Simulation summary

## La2PbTiO6 (R-3)
revTPSS results
remark: doubtful: it includes the strain energy of another functional's geometry
formation energy: -2.8 eV/atom

## CuNi2Zn (Fm-3m)
GGA-PBE results
mean Fermi velocity: 5.974 10⁵ m/s

## C4CrNbW2 (Pmm2)
GGA-PBEsol results
lattice constant a: 2.877 Å
lattice constant b: 5.584 Å
lattice constant c: 5.008 Å
density: 11.57 g/cm³
mean distance to the nearest neighbour: 2.134 Å

## zinc-blende CdTe (F-43m), +2.4% uniaxial strain along [110], other dimensions held
PBE0 results
theoretical band gap: 1.8 eV
measured: unstrained CdTe (F-43m): band gap 1.45 eV (bulk)

## ZnSnO2 (P4mm)
GW (G0W0 from PBE) results
theoretical band gap: 2.2 eV

## AlGa5Se6, sheet, -0.75% biaxial strain in its plane
GGA-PBE results
mean distance to the nearest neighbour: 2.471 Å
height between the outermost atoms: 4.874 Å
shortest distance from Ga to its first shell of neighbours: 2.479 Å
longest distance from Ga to its first shell of neighbours: 2.519 Å

## K3RbNa4Se4 (P-43m), on the lattice of K3RbNa4Te4
GGA-PBEsol results
mean distance to the nearest neighbour: 3.343 Å
mean distance from the Se site to its 8 nearest neighbours: 3.360 Å

## AlCu (P-6m2), uniaxial [1-100] strain of -1%
EAM (force field) results
remark: without LO-TO splitting
highest zone-center phonon: 305 cm-1

## Li2MnF6 (P-31c)
GGA-PBE results
remark: doubtful: it includes the strain energy of another functional's geometry
formation energy: -2.6 eV/atom

## ordered Sn0.125Ge0.125Si0.75 (R3m)
PET-OMat-S (machine-learned potential) results
formation energy: 0.1 eV/atom

## NiAs-type CrSb, relaxed from Pnma
AM05 results
remark: doubtful: it includes the strain energy of another functional's geometry
energy relative to the P63/mmc structure: 0.46 meV/atom

## Li2Mg (Cmcm), at the lattice parameters of Li2In
GGA-PBE results
mean distance to the nearest neighbour: 2.856 Å
mean distance from the Mg site to its 14 nearest neighbours: 3.097 Å